Simulation summary

trigonal TiTeSe (P3m1) by PBEsol with the coupling to phonons => linear specific heat coefficient 4.57 mJ/(mol K²)